Within DFT (LDA), La-doped tetragonal (P42/nmc) HfO₂ with La on 6.25% of cation sites and compensating vacancies on 1.56% of O sites (lattice-matched to the polar phase's (001) plane under -1% biaxial strain, own minimum-energy orientation, cation disorder from a single Hf₃₀La₂O₆₃ SQS) (remark: not checked against measurements; the tetragonal cell is distorted, and is tetragonal only on average) is found to have a computed band-gap energy (counting any defect levels) of 4.09 eV.

Si_Al at the (111) CTB in aluminum (Al) (#225) (referenced to the corresponding site in the bulk crystal) was studied in r²SCAN (VASP) (remark: not checked against measurements), where its site energy at 0.0 Å from the fault center (hexagonal stacking) equals -0.047 eV, its site energy at 2.3 Å from the fault center (cubic stacking) equals 0.000 eV, its site energy at 4.6 Å from the fault center (cubic stacking) equals -0.009 eV and its site energy at 6.9 Å from the fault center (cubic stacking) equals -0.006 eV.

One Ne atom in FSG (SiOF) with 7 at.% F (modeled as Si₃₆F₈O₆₈) (at the migration bottleneck of one glass model, centred 2.44 Å from the nearest atom before gas insertion, tightest contact 2.61 Å from guest Ne to host F) was studied in transition-state theory on r²SCAN+rVV10 (remark: not checked against measurements; the glass is a bond-switching model; the top is approximate, as no saddle converged; uncertain by an order of magnitude or more; a real film may be far more permeable), where its cell-specific log10 permeability (mol/(m s Pa), dilute gas, T = 25 °C) equals -12.9, its cell-specific log10 permeability (mol/(m s Pa), dilute gas, T = 200 °C) equals -13.0, its cell-specific log10 permeability (mol/(m s Pa), dilute gas, T = 400 °C) equals -13.0 and its cell-specific log10 permeability (mol/(m s Pa), dilute gas, T = 900 °C) equals -13.0.

Within r²SCAN+rVV10, Zr-substituted wurtzite AlN (cation-site fraction 6.25%) with compensating cation vacancies (cation-site fraction 2.08%) ((0001) thin film under 0% biaxial strain, one quasirandom Al₄₄Zr₃N₄₈ supercell, monodomain state) is found to have a clamped-ion piezoelectric constant e33 of -0.42 C/m2, an e33 (internal-strain contribution) of 2.51 C/m2 and a clamped-ion C33 of 443 GPa.

the aqueous cleavage of the Si-N bond of Si(NH2)3-NHSi(OH)3 (a cluster model of silicon nitride) by acid hydrolysis with H3O⁺ (3 further explicit waters, etchant at 1 mol/L, associative path) was studied in r²SCAN-D4/SMD//B3LYP-D4 (remark: this method missed its lab check; the change with temperature is unreliable; probably overstates the barrier, as another protonated group would leave first; ωB97M-V's Si-N barriers are far below those from measured etch rates), where its log10 of the Eyring rate constant per bond (s⁻¹) at 80 °C and 1 M etchant equals 4.7 and its log10 of the Eyring rate constant per bond (s⁻¹) at 160 °C and 1 M etchant equals 6.1.

Within ωB97M-V//ωB97X-D3(BJ), gas-phase ligand exchange between NbCl₅ and AlH(CH₃)₂ to form NbHCl₄ and Al(CH₃)₂Cl (remark: not checked against measurements) is found to have a ΔHr(T = 298 K) of -78.8 kJ mol⁻¹, a reaction Gibbs free energy (T = 100 °C, p = 1 bar) of -84.3 kJ mol⁻¹, a reaction Gibbs free energy (T = 200 °C, p = 1 bar) of -85.9 kJ mol⁻¹, a reaction Gibbs free energy (T = 300 °C, p = 1 bar) of -87.4 kJ mol⁻¹ and a reaction Gibbs free energy (T = 400 °C, p = 1 bar) of -89.0 kJ mol⁻¹.

The (Zn_Ga + Ga_Zn) complex in IGZO (InGaZnO₄) (#10) (Ga and Zn ordered in rows, charge +1, spin 1/2, about C1 symmetry, nucleus: In with 6 O at 2.15 to 2.21 Å, 4.68 Å from the atom with the most spin) was studied in DD-PBE0 on HSE06 geometries, where its quadrupolar coupling constant CQ of ¹¹⁵In equals 143 MHz and its integrated spin magnetization in the atom's Voronoi volume equals 0.000 electrons.

Within PBEsol + Boltzmann transport with a constant mean free path, ThCr2Si2-type YIr₂Si₂ (r2SCAN-relaxed structure) (remark: the same calculation in r2SCAN missed its lab check) is found to have a normal Hall coefficient at 295 K (low field along a, negative for n-type conduction) of 4.08 ×10⁻¹⁰ m³/C, a weak-field ordinary Hall constant at 295 K for a c-axis field (positive if hole-like) of 3.33 ×10⁻¹⁰ m³/C and a low-field ordinary Hall constant at 295 K, averaged over field directions (positive if hole-like) of 3.83 ×10⁻¹⁰ m³/C.

Within r²SCAN-D4//ωB97X-D3(BJ), the gas-phase dissociative electron attachment e⁻ + SiCl2(SH) → SiCl2 + SH⁻ (remark: not checked against measurements) is found to have a 0 K thermochemical threshold energy of 0.06 eV.

The etch step (*F)3(*O)2(*OH)HfF → the surface without it + HfF4(g) (HfF4 leaving; once the site has reacted with 4 HF) on bare monoclinic HfO2(001) (1.06 nm² cell) was studied in HSE06-D3(BJ)//r²SCAN+rVV10 (remark: not checked against measurements; it's only for a move to another site; the surface is metastable, as it has a lower form), where its ΔEr for forming the adsorbed products, before they desorb equals 0.87 eV.

Within r²SCAN+rVV10, a full inhibitor layer of pivalic acid (bound by tBuCOOH + OH* → C5H9O2* + H2O) on methyl-terminated amorphous SiO₂ with residual OH (2.8 Si-CH₃ and 1.4 OH per nm²), a model of SiOCH (supercell area 1.45 nm², surface density 0.7 molecules per nm²) (remark: another form might fill its gaps; one patch of a glass that a learned potential made; the slab may have a lower form; this layer may not form) is found to have a fractional coverage based on van der Waals radii of 0.21, a diameter of the largest gap in the layer of 10.5 Å and an average adsorbate height above the surface (to the top atom of each molecule) of 3.3 Å.

the W/o-Hf₀.₅Zr₀.₅O₂/W stack in short circuit ((001)-oriented Pca2_1 film, (110)-oriented metal) (8 cation planes thick, ordered alloy, bcc W strained to fit the film, abrupt single-domain model, polarization counted from cubic fluorite, with Ti in place of all the outermost cations at its top interface) was studied in TASK on r²SCAN+rVV10 geometries (remark: not checked against measurements; such voltages were far off in lab checks, mostly with the wrong sign), where its built-in bias Vbi (TE minus BE electron barrier, D = 0) equals 0.11 V.

PdSn₄ (#68) (after r2SCAN structural relaxation, unit cell with c < a < b) was studied in DFT-HSE06, where its ballistic-limit conductance per cross-sectional area, current crossing the (001) plane equals 0.392 ×10¹⁵ S/m², its ballistic-limit conductance per cross-sectional area, current crossing the (100) plane equals 0.394 ×10¹⁵ S/m², its ballistic-limit conductance per cross-sectional area, current crossing the (010) plane equals 0.354 ×10¹⁵ S/m², its ballistic-limit conductance per cross-sectional area, current crossing the (110) plane equals 0.398 ×10¹⁵ S/m², its ballistic-limit conductance per cross-sectional area, current crossing the (101) plane equals 0.390 ×10¹⁵ S/m² and its ballistic-limit conductance per cross-sectional area, current crossing the (011) plane equals 0.401 ×10¹⁵ S/m².

Within DFT-PBEsol, Pt₃Sb₂ (#72) (after r2SCAN structural relaxation, unit cell with c < a < b) is found to have a ρ₀λ product along a (constant mean free path approximation) of 27.2 ×10⁻¹⁶ Ω m², a product of bulk resistivity and electron mean free path for current along b, with constant mean free path of 20.9 ×10⁻¹⁶ Ω m², a ρλ along the c axis at constant λ of 21.7 ×10⁻¹⁶ Ω m² and a resistivity times electron mean free path (same λ for all states, from the directional mean of the conductivity) of 22.9 ×10⁻¹⁶ Ω m².

Within DFT-PBEsol, interstitial H at the coincidence interface of tetragonal WSi2(110) with Ta-terminated WC-type TaN(0001) (one solute atom per 0.71 nm², matched at 4:9 surface cells, rotated by 0.2°, TaN strained by 3.1% and 2.3%) (remark: the same calculation in r2SCAN missed its lab check; an idealized interface, with no sites tried inside the TaN; the conductor would break within itself first) is found to have a free-surface minus interface segregation energy per solute atom (Rice-Wang, negative = embrittling), with the solute on the WSi₂ fracture surface of -0.51 eV.

Within ωB97M-V//PBE0-D3(BJ), gaseous Rh(thd)(C2H4)2 (thd: 2,2,6,6-tetramethyl-3,5-heptanedionato) is found to have a multiplicity (2S + 1) of the ground state of 1.